AlH3Cl* → AlH3* + Cl* on the Al-terminated Al3Ta(110) surface by rev-vdW-DF2 (remark: this method missed its lab check) -> activation barrier from the adsorbed reactant 0.12 eV
Ge [Fd-3m], recoiling Ge atom, bonded to 4 Ge, 144-atom cell at 0 K, kicked along [-0.04 -0.73 1], 35° from pointing at a bonded neighbour, on a line that passes 0.6 Å from the Ge atom 4.0 Å ahead, one trajectory after a recoil of 51.4 eV by r2SCAN molecular dynamics -> time of the highest potential energy 195.7 fs, distance of the struck atom from its site (at the highest potential energy) 5.54 Å, closest Ge-Ge approach in the cell 1.64 Å
low-density amorphous InGaZnO4 (4.75 g/cm³), O atom (neighbours Ga at 1.92 Å (which has 4 O), In at 2.19 Å (5 O), In at 2.23 Å (5 O), Zn at 2.23 Å (4 O); 3.85 Å from the defect) at an O vacancy (charge 0; the missing O was bonded to 2 Ga and 1 Zn; nearest metals Ga at 2.1 Å, Ga at 2.4 Å, Zn at 2.6 Å, In at 3.6 Å and In at 3.6 Å) by LAK ΔSCF on r2SCAN geometries (remark: not checked against measurements; a learned potential made the glass) -> core-level O 1s binding-energy shift (relative to its element's mean in the defect-free film) -0.20 eV
4H-SiC, Pd_Si, on the hexagonal site of Si, net spin 2 μB at charge 0 and 3 μB at charge -1 by HSE06 hybrid DFT -> transition level above valence band (0/-1) 1.50 eV, transition level below conduction band (0/-1) 1.64 eV
polar orthorhombic Hf0.5Zr0.5O2 (space group 29) with cation-site Ga at 6.25% and compensating O vacancies on 1.56% of the O sublattice, (111) film at -1% biaxial strain, one quasi-random Hf15Zr15Ga2O63 cell, uniform polarization reversal with oxygen crossing the cation planes, through Pbcm by r2SCAN meta-GGA (remark: the same calculation in r2SCAN+rVV10 missed its lab check; real films switch at far lower fields) -> intrinsic coercive field from the path's steepest slope (forward) 16.8 MV/cm, intrinsic coercive field from the path's steepest slope (backward) 15.1 MV/cm
isolated system of one neutral germanium atom and one neutral bromine atom, lowest electronic state found, classical scattering by the repulsive part of the potential, by centre-of-mass energy by scalar-relativistic ωB97M-V (remark: not checked against measurements) -> momentum-transfer cross section (at 100 eV) 4.09 Å², momentum-transfer cross section (at 300 eV) 2.50 Å², momentum-transfer cross section (at 1000 eV) 1.39 Å², momentum-transfer cross section (at 3000 eV) 0.723 Å²
adsorbate-free β-Si3N4(0001) surface, band of the antisymmetric Si-N stretch of N bonded to Hf and two Si (mixed with the Hf-N stretch of N bonded to Hf and two Si; one mode per cell) at the reacting site after the step Hf(NEtMe)4 → Hf(NEtMe)3* + NEtMe*, 1.5 nm² cell by DFT (PBEsol) (remark: not checked against measurements; the product may have lower forms; rough, from few k-points) -> infrared intensity (per cell, summed over both in-plane directions) 380 km/mol
Cu [Fm-3m], in compression along [100], other stresses relaxed by r2SCAN meta-GGA -> stiffness of the softest long-wavelength acoustic wave (at 7% compressive strain) 17.3 GPa
monoclinic hafnia [#14], Tc atom occupying a Hf lattice site, lowest-energy structure taken separately for each charge by HSE06 hybrid DFT (remark: the supercell may bias an open shell's anisotropy; not checked against measurements) -> lowest principal value of the elastic dipole (positive if it expands the crystal) (charge 0) -8.9 eV, middle principal value of the elastic dipole (positive if it expands the crystal) (charge 0) -1.8 eV, highest principal value of the elastic dipole (positive if it expands the crystal) (charge 0) 2.6 eV
an isolated pair of neutral Na and Co atoms, lowest electronic state found, the interaction energy over the bare nuclei's repulsion by scalar-relativistic r2SCAN (remark: not checked against measurements; r2SCAN's free Co atom has a configuration that isn't the lowest in CCSD(T)) -> screening function (1.4 Å apart) 0.00243, screening function (1.5 Å apart) 0.00162, screening function (1.6 Å apart) 0.00105, screening function (1.8 Å apart) 0.000291, screening function (2 Å apart) -0.000187, screening function (2.2 Å apart) -0.000496
diamond cubic Si [Fd-3m], interstitial Y, charge +2, spin 1/2, about C3v symmetry, nucleus: Si with 4 Si at 2.35 to 2.36 Å, 6.11 Å from the atom with the most spin, mean of 6 alike by HSE06 hybrid DFT (remark: the isotropic part lacks core polarization) -> isotropic ²⁹Si hyperfine coupling a -8.86 MHz, axial ²⁹Si hyperfine coupling b (A∥ = a + 2b) -0.45 MHz
amorphous indium gallium zinc oxide with an atomic ratio of In:Ga:Zn = 4:2:3, In atom (neighbours O at 2.09, 2.19, 2.22 and 2.29 Å; H at 1.74 Å; nearest metal Zn at 2.92 Å; 1.74 Å from the defect) at interstitial H (charge -1; as H on metal; nearest metals In at 1.7 Å, In at 2.4 Å, In at 3.1 Å, Zn at 3.3 Å and Zn at 3.6 Å) by r2SCAN ΔSCF (remark: not checked against measurements; a learned potential made the glass; usually not the lowest form at this charge; without the cell's charged background, about 0.2 eV higher per unit of positive charge) -> core-level In 3d binding-energy shift (relative to its element's mean in the defect-free film) -0.25 eV
isolated system of one neutral vanadium atom and one neutral krypton atom, lowest electronic state found, relative to the separate atoms by scalar-relativistic Hartree-Fock (remark: not checked against measurements) -> interaction energy (0.25 Å apart) 8786.7 eV, interaction energy (0.3 Å apart) 5764.3 eV, interaction energy (0.35 Å apart) 4002.9 eV, interaction energy (0.4 Å apart) 2732.2 eV, interaction energy (0.45 Å apart) 1921.8 eV, interaction energy (0.5 Å apart) 1398.9 eV
H3O⁺-assisted hydrolysis of WO2(OH)–OWO2OH (a cluster mimicking WO3) at the W–O bond in water, 3 further explicit waters, etchant at 1 mol/L, hydrolysis by r2SCAN-D4/SMD//B3LYP-D4 (remark: this method missed its lab check; probably too high, as the hydronium must stay beside the bond; the metal has fewer neighbors than in many solids, so may react far more easily than its film; the metal may hold too few waters; ωB97M-V's barriers on metals are below measured ones; forms with a further bridge, which can be much lower, were left out) -> Gibbs energy barrier at 25 °C (largest rise from the reactants or any minimum reached first) 51.0 kJ/mol, log10 of the Eyring rate per bond in s⁻¹ (25 °C, 1 mol/L of etchant) 3.9
cyclo[CH2CH2CH2CHCHCH] adsorbed on Mo(110) by r2SCAN+rVV10//rev-vdW-DF2 (remark: the same calculation in rev-vdW-DF2 missed its lab check) -> formation energy (against CH4(g) and H2(g)) 4.11 eV
the gas-phase reaction [BMe2(OH)]2 → 2 BMe2(OH) by ωB97M(2)//PBE0-D3(BJ) (remark: not checked against measurements; the dimer is a loose pair) -> dissociation enthalpy at 298 K 19.4 kJ/mol
dissociative electron attachment to gas-phase Li(OAc) giving OAc⁻ and Li by CCSD(T)//ωB97X-D3(BJ) (remark: not checked against measurements) -> thermochemical threshold energy at 0 K 2.02 eV
gas-phase dissociation InEtCl2⁻ → InCl2⁻ + C2H5 by ωB97M-V//ωB97X-D3(BJ) (remark: not checked against measurements) -> dissociation energy at 0 K 0.81 eV
CaAl4 [I4/mmm], Va_Al, site of multiplicity 4 and symmetry -4m2 by PBEsol + dilute-defect thermodynamics with r2SCAN vibrations (remark: the same calculation in r2SCAN missed its lab check on diffusion in compounds) -> log10 of the equilibrium concentration per lattice site at 400 °C (stoichiometric crystal) -4.3, log10 of the equilibrium concentration per lattice site at 400 °C (0.2 at.% excess Al) -4.7, log10 of the equilibrium concentration per lattice site at 400 °C (0.2 at.% excess Ca) -2.1
amorphous indium gallium zinc oxide with an atomic ratio of In:Ga:Zn = 1:4:1, In atom (with a share of the trapped electrons; neighbours O at 2.10, 2.14, 2.21 and 2.57 Å; nearest metal Ga at 2.67 Å; 1.56 Å from the defect) at an O vacancy holding one H (charge -1; as H on metal; the missing O was bonded to 1 In and 2 Ga; nearest metals Ga at 1.5 Å, In at 1.6 Å, Ga at 2.3 Å, Ga at 3.3 Å and Zn at 3.6 Å) by HSE06 ΔSCF on r2SCAN geometries (remark: not checked against measurements; a learned potential made the glass; metals trap two of the electrons, and in HSE06 such forms are almost never as stable as charge +1; without the cell's charged background, about 0.2 eV higher per unit of positive charge) -> core-level In 3d binding-energy shift (relative to its element's mean in the defect-free film) -0.40 eV
one V atom on free-standing monolayer 1H-MoSe2 with one Se vacancy in the upper face by rev-vdW-DF2 on r2SCAN+rVV10 geometries (remark: not checked against measurements; from below, a trap on the path costs more to leave) -> barrier to pass through the sheet from where it lands (from above) 2.25 eV, barrier to pass through the sheet from where it lands (from below) 0.17 eV
ZrO2 [Pca21], Mo_Zr by r2SCAN with HSE06 band edges (remark: less sure for a partly filled d or f shell; a charge may not be stable; the carriers may be the host's own; the host's gap may be too narrow) -> transition level above valence band (-3/-4) 5.21 eV, transition level below conduction band (-3/-4) 0.29 eV
aqueous cleavage of the Si-N bond of Si(OH)2-NH in the ring Si(OH)2NH(SiH2NH)2 (a cluster model of silicon nitride) by water, 3 further explicit waters, in pure water, direct path with no adduct by ωB97M-V/SMD//B3LYP-D4 (remark: this method missed its lab check; the change with temperature is unreliable; ωB97M-V's Si-N barriers are far below those from measured etch rates) -> Gibbs energy barrier at 80 °C (largest rise from the reactants or any minimum reached first) 102.9 kJ/mol, log10 of the Eyring rate per bond in s⁻¹ (80 °C, in pure water) -2.3, Gibbs energy barrier at 160 °C (largest rise from the reactants or any minimum reached first) 116.6 kJ/mol, log10 of the Eyring rate per bond in s⁻¹ (160 °C, in pure water) -1.1
C54-TiSi2, Co_Ti by r2SCAN meta-GGA (remark: not checked against measurements) -> relaxation volume -7.7 Å³, slope of the formation energy with tensile biaxial strain in the (001) plane 124 meV/%, slope of the formation energy with tensile strain under uniaxial stress along [100] 74 meV/%